Simulation summary

Hf3PtSe8 (C2/m) was studied in HSE06+D3, where its mean spacing of the layers equals 6.352 Å. Within r2SCAN+D3(BJ), Hf3Ti2Se8Te2 (Cm) is found to have a mean spacing of the layers of 6.372 Å. RhSbS3 (P2_1/m) was studied in r2SCAN+D3(BJ), where its mean spacing of the layers equals 8.929 Å. Within r2SCAN+D3(BJ), BiIn3Sb2Te9 (Cm) is found to have a mean spacing of the layers of 10.26 Å. OsTlOCl4 (C2/m) was studied in r2SCAN+rVV10, where its mean spacing of the layers equals 5.603 Å. In3GaSe4 (Cm) was studied in r2SCAN+D3(BJ), where its mean spacing of the layers equals 8.384 Å. Within HSE06+D3, HfSn3S5Se3 (Pm) is found to have a mean spacing of the layers of 6.223 Å. Nb4GeSe8 (C2/m) was studied in r2SCAN+rVV10, where its mean spacing of the layers equals 13.36 Å.